Simulation summary

According to r2SCAN+rVV10, intermetallic FePt3Ni2 in Cmmm has a mean density of states in a window of roughly ±0.4 eV centred on E_F of 0.814 states/eV per atom, a spin polarization near E_F of -58.00 % and a maximum site-projected spin moment of 3.428 μ_B.

According to PBEsol, V_Mn^{×} in intermetallic MnCu3Al4 in P4/mmm (periodic cell with 32 atoms) has a mean density of states in a window of roughly ±0.4 eV centred on E_F of 0.404 states/eV per atom, a spin polarization near E_F of -25.05 %, a net spin magnetic moment per cell of 3.934 μ_B and a maximum site-projected spin moment of 2.116 μ_B.

At the SOGGA11 level, Li_Mn in cesium manganese arsenide CsMnAs in P4/nmm (site fraction 1/8) (remark: doubtful: the cell's symmetry or starting geometry may have kept it from a lower structure) shows a mean density of states in a window of roughly ±0.4 eV centred on E_F of 0.518 states/eV per atom, a spin polarization near E_F of 13.76 % and a net spin magnetic moment per cell of 3.893 μ_B.

According to HSE06, intermetallic RuCo3CuAl3 in P4mm has a mean density of states in a window of roughly ±0.4 eV centred on E_F of 0.299 states/eV per atom, a spin polarization near E_F of -15.13 % and a maximum site-projected spin moment of 2.173 μ_B.

According to HSEsol, G-phase MnAl12 has a mean density of states in a window of roughly ±0.4 eV centred on E_F of 0.231 states/eV per atom.

At the r2SCAN level, V_Mg^{×} (next to 3 Ga and 6 Mg) in intermetallic BaMg3Ga2 in P-1 (periodic cell with 36 atoms) shows a mean density of states in a window of roughly ±0.4 eV centred on E_F of 0.493 states/eV per atom.

According to HSE06, Be_Fe in iron monoboride in Cmcm (site fraction 1/12) has a mean density of states in a window of roughly ±0.4 eV centred on E_F of 0.269 states/eV per atom, a spin polarization near E_F of -18.88 %, a net spin magnetic moment per cell of 25.08 μ_B and a maximum site-projected spin moment of 2.596 μ_B.

According to r2SCAN, Ni_Al in intermetallic BaSrPdAl in R3m (site fraction 1/7) has a mean density of states in a window of roughly ±0.4 eV centred on E_F of 0.843 states/eV per atom.

According to rev-vdW-DF2, Ti_Nb in niobium germanide Nb2Ge in I4/mcm (site fraction 1/16) has a mean density of states in a window of roughly ±0.4 eV centred on E_F of 0.734 states/eV per atom.

At the PBEsol level, the scandium uranium cobalt germanide ScU3Co6Ge2 in P3m1 shows a mean density of states in a window of roughly ±0.4 eV centred on E_F of 1.282 states/eV per atom, a spin polarization near E_F of 11.81 %, a maximum site-projected spin moment of 0.695 μ_B and a mixing energy relative to U2Co3Ge and Sc2Co3Ge in the P63/mmc structure of 23.11 meV per atom.

According to mBEEF, Ra2CuPoO6 in Fm-3m has a mean density of states in a window of roughly ±0.4 eV centred on E_F of 0.285 states/eV per atom.

At the r2SCAN+D3(BJ) level, Sc_Rh^{×} (site 1 of 3) in lanthanum scandium rhodium phosphide La2ScRh4P3 in P-4m2 (periodic cell with 30 atoms) shows a mean density of states in a window of roughly ±0.4 eV centred on E_F of 0.503 states/eV per atom.